Computed values

r²SCAN+rVV10 run on Ti-substituted Pca2₁ ZrO2, 12.5% of cation sites, (111) film, -2% biaxial strain, one Zr28Ti4O64 SQS, lowest-barrier unconstrained switching path found, 32 f.u. finished: saddle-point volume per cation site = 32.53 Å³, computed VBM–CBM gap (at the transition state) = 3.43 eV
r²SCAN+rVV10 run on layered hexagonal (held flat) AlN with Li on 4.17% of the cation sites and Ta on 4.17% of the cation sites, stress-free, one quasi-random Al44Li2Ta2N48 cell finished: V/N_cation = 19.73 Å³, axial ratio c/a = 1.260
r²SCAN+rVV10 run on Zn/Zr co-substituted wurtzite GaN with cation-site fractions of 16.7% Zn and 16.7% Zr, (0001) film, +2% biaxial strain, Ga32Zn8Zr8N48 SQS cell, homogeneous polarization switching via the h-BN-like structure finished: saddle-point volume per cation site = 23.25 Å³, axial ratio c/a of the saddle-point configuration = 1.452, computed VBM–CBM gap (at the transition state) = 1.66 eV
r²SCAN+rVV10 run on scandium and tungsten co-doped tetragonal-phase HfO2 (P42/nmc), at 12.5% and 6.25% of cation sites, respectively, σ = 0, single SQS configuration, Hf26Sc4W2O64 (remark: the tetragonal cell is distorted, and is tetragonal only on average; the atoms moved further after the cell was relaxed, which leaves some stress) finished: V/N_cation = 33.04 Å³
r²SCAN+rVV10 run on t-phase ZrO2 (P42/nmc) with 12.5% Al (cation-site basis) and 3.12% compensating O vacancies (O-site basis), epitaxial constraint: polar phase (001), biaxial strain 0%, orientation of lowest energy for this phase, 1 SQS, Zr28Al4O62 (remark: the tetragonal cell is distorted, and is tetragonal only on average) finished: V/N_cation = 33.45 Å³, average biaxial film stress σf (compressive negative) = 2.5 GPa
r²SCAN+rVV10 run on Be/Si co-substituted wurtzite AlN with cation-site fractions of 16.7% Be and 16.7% Si, fully relaxed, one Al32Be8Si8N48 SQS, uniform switching through the layered hexagonal (P6_3/mmc) structure finished: saddle-point volume per cation site = 18.46 Å³, axial ratio c/a of the saddle-point configuration = 1.298, computed VBM–CBM gap (at the transition state) = 3.47 eV
r²SCAN+rVV10 run on polar orthorhombic ZrO2 (space group 29) with cation-site Mg at 6.25% and compensating O vacancies on 3.12% of the O sublattice, epitaxial constraint: polar phase (111), biaxial strain 0%, orientation of lowest energy for this phase, 1 SQS, Zr30Mg2O62 finished: V/N_cation = 33.68 Å³, average biaxial film stress σf (compressive negative) = -1.2 GPa
r²SCAN+rVV10 run on Zn-W co-doped h-BN-like GaN (25% Zn, 8.33% W of cation sites), constrained to be planar, σ = 0, single SQS configuration, Ga32Zn12W4N48 finished: V/N_cation = 22.85 Å³, axial ratio c/a = 1.418
r²SCAN+rVV10 run on polar orthorhombic HfO2 (space group Pca2_1) with 6.25% of the cations replaced by Ca and 6.25% by W, stress-free, single Hf28Ca2W2O64 special quasirandom structure, collective polarization reversal through the Pbcm intermediate with oxygen crossing the cation planes finished: saddle-point volume per cation site = 32.54 Å³, computed VBM–CBM gap (at the transition state) = 2.83 eV
r²SCAN+rVV10 run on non-polar orthorhombic (Pbcn) Hf0.5Zr0.5O2 with Al on 12.5% of the cation sites and W on 6.25% of the cation sites, stress-free, one quasi-random Hf13Zr13Al4W2O64 cell finished: V/N_cation = 35.00 Å³
r²SCAN+rVV10 run on ZrO2 in the polar orthorhombic phase (space group Pca2_1, No. 29) with uncompensated V_O on 1.56% of O sites, (001) film strained -2% biaxially, Zr32O63 model cell, uniform switching in which each polar layer turns spacer and each spacer turns polar finished: saddle-point volume per cation site = 33.02 Å³, computed VBM–CBM gap (at the transition state) = 1.62 eV
r²SCAN+rVV10 run on polar orthorhombic ZrO2 (space group Pca2_1) with 6.25% of the cations replaced by Ca and 12.5% by Ta, σ = 0, Zr26Ta4Ca2O64 SQS (one configuration), homogeneous P reversal through P4_2/nmc finished: saddle-point volume per cation site = 34.09 Å³, computed VBM–CBM gap (at the transition state) = 4.25 eV